Computed values

| Compound | Space group | Functional | E_opt (lowest bright exciton, with any SOC correction) [eV] |
|---|---|---|---|
| PrScO3 (praseodymium scandium oxide) | Pnma | derived from HSE06, and from the Bethe-Salpeter equation (on r2SCAN's bands, from G0W0's gap), with any spin-orbit correction | 6.23 |
| SrSiF6 | R-3m | derived from HSE06, and from the Bethe-Salpeter equation (on r2SCAN's bands, from G0W0's gap), with any spin-orbit correction | 12.13 |
| Ga2Ge2O7 | P21/c | derived from HSE06, and from the Bethe-Salpeter equation (on r2SCAN's bands, from G0W0's gap), with any spin-orbit correction | 5.17 |
| LiSi2N3 | Cmc21 | derived from the Bethe-Salpeter equation (on r2SCAN's bands, from G0W0's gap), with any spin-orbit correction | 7.15 |